Crystal; Symmetry; Theory; Remark; Ba2MgBi2–Ba2CdBi2 mixing energy (Cmc21 endmembers as reference) [meV/atom]
Ba4MgCdBi4; Cm; vdW-DF-cx; doubtful: it includes the strain energy of another functional's geometry; 0.137